r2SCAN with HSE06 band edges gives a Co substitutional on Zn in wurtzite ZnO (remark: this method missed its lab check on levels) a zero-phonon transition energy for hole capture by the q = 0 defect of 1.44 eV, a d$_{FC}$ (hole capture, initial charge state 0) of 0.59 eV, a mean phonon energy ħω for hole capture at q = 0 of 53 meV, a lower limit of the Huang-Rhys parameter for hole capture at q = 0 of 11.1, a classical activation energy for non-radiative capture of a hole by the defect with charge 0 of 0.30 eV and a photoluminescence linewidth at 300 K for recombination of a valence-band hole with the defect in charge state 0 of 0.47 eV.
rev-vdW-DF2 predicts that the reaction Me-amd* → CH3NC(CH3)NCH2* + H* on Al/Sc-terminated Al3Sc(111) (Me-amd: N,N'-dimethylacetamidinate) (remark: not checked against measurements) has a reaction energy for separately adsorbed reactants and products of -0.08 eV.